{"formula": "RbLi2AcBiSb", "sg": "C2/m", "xc": "HSE", "heat of formation [eV/atom]": -0.9}
{"formula": "(0 1 0) BaC2 surface", "sg": "C2/c", "case": "7.1 Å film", "xc": "optB88-vdW", "remark": "doubtful: the cells may differ in a second way, such as a distortion that only some of them made, so their differences needn't come from the stated change", "ionization potential (IP) [eV]": 4.2}
{"formula": "La2NTe", "sg": "Cccm", "xc": "BEEF-vdW", "electronic density of states near the Fermi level (within about 0.4 eV) [states/eV per atom]": 0.547}
{"formula": "BiSb3Te6", "sg": "Imm2", "xc": "r²SCAN", "heat of formation [eV/atom]": 0.0}
{"formula": "InGaNb2O8", "sg": "P2", "xc": "LAK", "remark": "doubtful: it includes the strain energy of another functional's geometry", "ΔE_mix vs. P2/c InNbO4 and P2/c GaNbO4 [meV per atom]": 15.24}
{"formula": "MoWS2Se2", "sg": "P3m1", "case": "Sb(Se) (next to 3 W), 12.5% Sb", "xc": "DD-r2SCANH", "remark": "doubtful", "net spin magnetic moment per cell [Bohr magnetons]": 0.500, "largest single-site spin moment (m_max) [Bohr magnetons]": 0.104}
{"formula": "(0 1 0) NiCo surface", "sg": "Pnma", "case": "7.9 Å film", "xc": "r²SCAN", "electronic density of states near the Fermi level (within about 0.2 eV) [states/eV per atom]": 0.785, "spin polarization around the Fermi energy [%]": -62.82, "largest single-site spin moment (m_max) [Bohr magnetons]": 2.047}
{"formula": "(1 0 0) Bi2Sr4O surface", "sg": "I4mm", "case": "9.9 Å film", "xc": "HSE", "calculated lowest direct bandgap [eV]": 0.570}
{"formula": "IrTi2CaO8", "sg": "Cmmm", "case": "neutral V(O) (next to 2 Ti), 24-atom cell", "xc": "LAK", "electronic density of states near the Fermi level (within about 0.4 eV) [states/eV per atom]": 0.413}
{"formula": "Hg2Cd3Te5", "sg": "Cm", "case": "As(Te) (next to 4 Cd), 1 in 15", "xc": "PET-MAD-S 1.6+D3(BJ) (machine-learned potential)", "substitutional energy [eV]": 1.3}
{"formula": "Zn2Hg3Cd2Te7", "sg": "Cm", "case": "Bi(Te) (site 3 of 7), 1 in 21", "xc": "LDA", "remark": "doubtful: it includes the strain energy of another functional's geometry", "substitutional energy [eV]": 1.4}
{"formula": "(11-20) PbMgSSe surface", "sg": "P-6m2", "case": "10.0 Å film", "xc": "r²SCAN", "ionization potential (IP) [eV]": 5.3}
{"formula": "Zn2Ca2SiGe", "sg": "P-6m2", "case": "neutral V(Ge), 24-atom cell", "xc": "LDA", "electronic density of states near the Fermi level (within about 0.4 eV) [states/eV per atom]": 0.373}
{"formula": "Hg4CdSTe4", "sg": "Imm2", "xc": "PET-OMat-S (machine-learned potential)", "G_Hill [GPa]": 13.47, "E_Hill [GPa]": 35.89, "VRH Poisson's ratio": 0.332, "v_L (polycrystal) [km s⁻¹]": 2.765, "shear sound speed (polycrystalline) [km s⁻¹]": 1.387, "elastic Debye temperature θ_D [K]": 142.2}
{"formula": "InGa2As3", "sg": "P1", "case": "Pb substituting for In, 1 in 6", "xc": "LAK", "remark": "doubtful: it includes the strain energy of another functional's geometry", "substitutional energy [eV]": 1.5}
{"formula": "Heusler ScPd2Sn", "sg": "Fm-3m", "case": "(110) surface, 11.5 Å film", "xc": "optB88-vdW", "vacuum work function [eV]": 4.0}